Computed values

[LAK ΔSCF on r2SCAN geometries] monoclinic-phase HfO₂(010) capacitor with W(110) electrodes and 5.6 excess O atoms per nm², Hf atom (bonded to 6 O at 2.01 to 2.74 Å and 1 W at 3.22 Å; 2.0 Å from the defect's centre; 2.6 Å into the monoclinic HfO2(010) from the electrode's outer plane) at an O vacancy (1.9 Å into the monoclinic HfO2(010) from the electrode's outer plane) in a stack (remark: atoms' shifts narrowly missed their lab check; one small model of the interface; a final state screened by an electron from the metal, up to 1 eV under the poorly screened one; the oxide's binding energies are probably too high): ΔBE (Hf 4f, Fermi-referenced solid minus vacuum-referenced HfF₄ gas) = -9.16 eV